First-principles data

compound	system	functional	remark	log10 of the rate constant of the reaction from the adsorbed state in s⁻¹ (250 °C)
amorphous SiO2 with 4.1 OH per nm²	reaction O-H* + RuO4 → O-RuO3(OH)* at a full inhibitor layer of benzotriazole (bound by benzotriazole + OH* → C6H4N3* + H2O; 2.1 per nm²), 1.45 nm² cell, gas at 10 Pa	transition-state theory on rev-vdW-DF2//r2SCAN+rVV10	not checked against measurements; one patch of a glass that a learned potential made; the slab has a lower form; with estimated vibrations	-1.7